When ZrTiCo2 (Fm-3m) (-2.4% biaxial strain in the (111) plane, other dimensions held) is calculated with DFT-LDA, the DOS near EF (about ±0.2 eV) is 1.265 states/eV per atom, the average Fermi velocity is 3.232 10⁵ m/s and the maximum spin magnetic moment on a single atom is 0.000 μB.

When AgGa2PSe2 (No. 119) is calculated with GGA-PBEsol, the calculated minimum direct energy gap is 0.216 eV.

When Y2GeCl2 (No. 166) is calculated with r2SCAN+D3(BJ), the formation energy per atom is -1.96 eV per atom.

When Y3RuZn3Ge2 (No. 189) is calculated with optB88-vdW, the formation energy per atom is -0.61 eV per atom.

When Rb2SrSn2S4 (No. 12) (+1% biaxial strain parallel to (001)) is calculated with r²SCAN, the energy relative to the unstrained structure is 0.867 meV/atom and the average in-plane normal stress (+ tensile, − compressive) is 0.493 GPa.

When Sr3In2O5Se (P4/mmm) is calculated with GGA-PBEsol, the mass density is 5.699 g/cc, the nearest-neighbor distance averaged over all atoms is 2.363 Å, the lattice constant a is 4.150 Å, the c-axis length is 11.02 Å and the mean first-shell distance at the Sr site is 2.848 Å.

We ran r2SCAN+rVV10 on ZrCrAs (No. 62) and found that its formation energy per atom is -0.83 eV per atom.

When Pd4NiAuSn2 (Pmmm) is calculated with SevenNet-0 (machine-learned potential), the softest optical mode frequency at q = 0 (negative if unstable) is 45.65 cm⁻¹.

When SrCo3B (No. 74) is calculated with HISS (remark: doubtful: it relaxed to a cell whose proportions differ from the given one's by over 8%), the calculated band-gap energy is 0.00 eV.

We ran HSE on Ti2FeIr2PdZnGa (No. 24) (uniaxial strain ∥ [100]: -1.2%) and found that its net magnetic moment μ is 0.22 μB/atom.

We ran HSE06+D3 on C6H10S2 (No. 14) (+1.5% biaxial strain parallel to (001)) and found that its distance from C to its farthest first-shell neighbor is 1.095 Å.

When CdAuP (P63/mmc) is calculated with GGA-PBEsol, the calculated band-gap energy is 0.00 eV.

When Mo2IrCo (No. 123) is calculated with MACE-MPA-0 (machine-learned potential), the softest optical mode frequency at q = 0 (negative if unstable) is 111.9 cm⁻¹.

When CB4Cl6O (R3m) is calculated with HSE06+BSE, the binding energy Eb of the lowest-energy direct exciton is 2.661 eV, the EX (lowest bright state) is 3.434 eV and the refractive index at 589 nm including excitonic effects is 1.799.

We ran EAM (force field) on Ti4CoCu3 (No. 107) (-1.6% biaxial strain parallel to (001)) and found that its energy relative to the unstrained structure is 1.554 meV/atom and its average in-plane normal stress (+ tensile, − compressive) is -1.028 GPa.

We ran PET-OMat-S (machine-learned potential) on Ta4C3P (No. 166) and found that its softest optical mode frequency at q = 0 (negative if unstable) is 68.57 cm⁻¹.

We ran HSE on Al5P2As3 (No. 119) (under 4 GPa pressure) and found that its calculated band-gap energy is 2.06 eV.

We ran BLYP+U on KUF6 (No. 148) and found that its maximum spin magnetic moment on a single atom is 1.095 μB.

We ran GGA-PBEsol on Au8In2Bi (No. 2) (+0.8% biaxial strain parallel to (100)) and found that its calculated band-gap energy is 0.00 eV.

We ran TASK on Ga2S2Te (No. 109) (uniaxial ε_[100] = +1%, ε⊥ = 0) (remark: doubtful) and found that its effective mass of electrons is 0.54 m_0.

When Pb2Sn2MgSe5 (No. 160) is calculated with HSE, the calculated minimum direct energy gap is 0.422 eV.

When K2Li2CuPdS4 (Cm) is calculated with optB88-vdW, the calculated band-gap energy is 0.00 eV.

When Pb3MgSe4 (No. 166) (uniaxial strain ∥ [1-100]: +0.75%) is calculated with HSE, the calculated minimum direct energy gap is 0.934 eV.

When Co4Pd (I4/mmm) is calculated with PET-OMat-S (machine-learned potential) (remark: without LO-TO splitting), the highest phonon wavenumber at q = 0 (without LO–TO splitting) is 244 cm⁻¹.